Simulation summary

DFT-HSE06 predicts that CsLiCd3O4 (Cm) has a CBM effective mass of 0.29 m₀.

GAM gives Rb2NbO3F (I4mm) (remark: doubtful) a CBM effective mass of 0.46 m₀.

DFT-r2SCAN gives WMo2Se4Te2 (Cm, No. 8) (remark: doubtful) a CBM effective mass of 0.61 m₀.

DFT-HSE06 gives the silver zinc aluminum selenide AgZn2AlSe4 (I-42m, No. 121) a CBM effective mass of 0.15 m₀.

DFT-PBEsol gives CsRbBr2F2 (Cmcm, No. 63) a CBM effective mass of 1.13 m₀.

DFT-HSE06 gives MoCoGa (F-43m) a CBM effective mass of 0.05 m₀.

DFT-PBEsol gives B2NP (Pmn2_1, No. 31) (remark: doubtful: the gap is so narrow that the bands may be inverted) a CBM effective mass of 0.68 m₀.

DFT-PBEsol gives Cs2NaAs (P63/mmc) (remark: doubtful: it relaxed to a cell whose proportions differ from the given one's by over 8%) a CBM effective mass of 0.15 m₀.

LAK gives BaHfAs2O8 (C2/m) a CBM effective mass of 0.46 m₀.

DFT-r2SCAN gives NaCa3Bi2H (Immm) a CBM effective mass of 0.58 m₀.

r2SCAN+D3(BJ)-ATM predicts that the calcium zinc oxide CaZnO2 (Pnma, No. 62) has a CBM effective mass of 0.36 m₀.

DFT-r2SCAN gives AlGa3Sb4O16 (C2) a CBM effective mass of 0.26 m₀.

SOGGA gives SrTiF6 (strontium fluorotitanate) (R-3m, No. 166) a CBM effective mass of 4.46 m₀.

DFT-PBEsol gives Na4Ta3NbSe6Te2 (Cm, No. 8) (remark: doubtful) a CBM effective mass of 0.48 m₀.

DFT-PBEsol predicts that the yttrium scandium nitride YSc2N3 (Cmcm, No. 63) has a CBM effective mass of 0.34 m₀.

r2SCAN+D3(BJ) gives AlGa3S4I4 (Cm, No. 8) (remark: doubtful) a CBM effective mass of 0.41 m₀.

WC predicts that Na3YCl6 (R-3) (remark: doubtful) has a CBM effective mass of 2.68 m₀.

HSE06+D3 gives TeP2O6F2 (P-3) a CBM effective mass of 1.15 m₀.

AM05 gives Sr2TeSe5 (Cmm2) a CBM effective mass of 0.38 m₀.

rSCAN gives the calcium magnesium fluoride Ca3MgF8 (Pm-3m, No. 221) a CBM effective mass of 0.60 m₀.

rVV10 predicts that Ca2HfThBr12 (Pmm2) has a CBM effective mass of 1.15 m₀.

DFT-PBEsol gives In2Al8N8SbAs (P-4, No. 81) a CBM effective mass of 0.18 m₀.

DFT-HSE06 gives RbK3Na2Li2Te4 (Fmm2, No. 42) a CBM effective mass of 0.24 m₀.

DFT-PBEsol predicts that CsNaPtAs2 (Cmcm) (remark: doubtful) has a CBM effective mass of 0.39 m₀.